First-principles data

We ran PBEsol+SOC on MnCo2Mg3 (space group P4/mmm) and found that its computed band gap is 0.00 eV.

When Ca₂AsH (space group P4/nmm) (same cell size and shape as Ca₂SbH) is calculated with PBE0, the computed band gap is 2.11 eV.

When C₁₈H₁₂Br₄ (space group P1̄) (+1.2% (001) biaxial strain) is calculated with HSE06+D3, the computed band gap is 2.24 eV.

When 6H-ZnS (space group P6₃mc) is calculated with HSE06@PBE, the computed band gap is 3.43 eV. When ZnS (P63mc) is measured, the band gap is 3.84 eV (6H).

We ran HSE06 on InGaTa₂O₈ (space group Cm) and found that its computed band gap is 5.68 eV.

When Sc₆CN₂ (space group C2/m) is calculated with vdW-DF3-opt1, the computed band gap is 0.00 eV.

When Pb₄SnSe₂Te₃ (space group R3̄m) (+2.25% equibiaxial strain in (0001), other strain components zero) is calculated with HSE06, the computed band gap is 0.72 eV.

When Mn₂MoS₄Se₂ (space group P3m1) is calculated with rev-vdW-DF2, the computed band gap is 0.00 eV.

We ran PBEsol on ZrCu₄Al₈ (space group I4/mmm) and found that its computed band gap is 0.00 eV.

When TlCuBrI (space group P3m1) is calculated with HSE06, the computed band gap is 2.05 eV.

We ran LDA on HgMg₄S₅ (space group I4̄) and found that its computed band gap is 2.21 eV.

When δ′-Ti₂N (space group I4₁/amd) (+2.25% (110) biaxial strain) is calculated with r2SCAN, the computed band gap is 0.00 eV.